First-principles data

According to PBE0-D3(BJ)//ωB97X-D3(BJ) (ωB97X-V for some structures), the product complex of the gas-phase ligand exchange MoF6 + Al(N(CH3)2)3 → Mo(N(CH3)2)F5 + Al(N(CH3)2)2F (singlet state) (remark: not checked against measurements) has an enthalpy at 298 K relative to the separated reactants of -198.2 kJ/mol.